Calculated properties

| compound | case | functional | remark | anharmonic frequency (Morse estimate) [cm^-1] |
|---|---|---|---|---|
| β-Si₃N₄(0001) covered with NH₂ (6.0 nm⁻²) and NH (6.0 nm⁻²) | band of the antisymmetric N-H stretch of weakly hydrogen-bonded NH2 bonded to Si (2 modes per cell) at the reacting site before the step N-H* + SiH3(NiPr2) → N-SiH3* + HNiPr2, A_cell = 1.5 nm² | r²SCAN+rVV10 | such values missed their lab check in r2SCAN+rVV10; rough for a hydrogen-bonded group | 3442 |